Computed values

[r²SCAN+rVV10] Tl2SiS3 (P-1): electron band mass = 0.56 m_0
[DFT (r2SCAN)] SrBi2ZrO6 (R3): electron band mass = 1.00 m_0
[DFT (r2SCAN)] Ac3CmZr4O14 (R-3m): electron band mass = 0.91 m_0
[r²SCAN+rVV10] RbLiZnPo2 (I-4m2): electron band mass = 0.12 m_0
[DFT (r2SCAN)] Ru2HfSi (Fm-3m): electron band mass = 0.73 m_0
[DFT (r2SCAN)] AcAl(PO4)2 (C2/m): electron band mass = 0.58 m_0
[r²SCAN+rVV10] CsScP2Se7 (C2): electron band mass = 0.55 m_0
[DFT (r2SCAN)] BaGeReO6 (P312): electron band mass = 4.60 m_0
[r²SCAN+rVV10] Na4DySc3Te8 (R-3m): electron band mass = 0.67 m_0
[r²SCAN+rVV10] C10H5Cl4NS2 (P21): electron band mass = 5.60 m_0
[r²SCAN+U] double perovskite Ca2FeSbO6: electron band mass = 2.00 m_0
[r²SCAN+rVV10] Ca3CdSe4 (P4/mmm): electron band mass = 0.25 m_0
[r²SCAN+rVV10] Na5InCl8 (Cmmm): electron band mass = 1.10 m_0
[r²SCAN+rVV10] ordered ScI1.5Br0.5 (C2/m): electron band mass = 2.10 m_0
[DFT (r2SCAN)] Ba2PuO5 (C2/c): electron band mass = 8.20 m_0
[r²SCAN+rVV10] C12H10HgSe2 (P21/c): electron band mass = 2.50 m_0
[r²SCAN+rVV10] C20H13IO2S (P-1): electron band mass = 4.00 m_0
[DFT (r2SCAN)] NaLaHgF6 (P3): electron band mass = 0.71 m_0
[r²SCAN+U] CsMnCrF6 (P312): electron band mass = 17.00 m_0
[r²SCAN+rVV10] C12H16Cl4N2Pd (C2/m): electron band mass = 7.60 m_0
[r²SCAN+rVV10] C6H8MnN10O2 (Aea2): electron band mass = 6.80 m_0
[r²SCAN+rVV10] Al(SH)S (Pm): electron band mass = 1.00 m_0
[DFT (r2SCAN)] TbHS (P-6m2): electron band mass = 0.30 m_0
[r²SCAN+rVV10] KTl2SbCl6 (R3): electron band mass = 1.40 m_0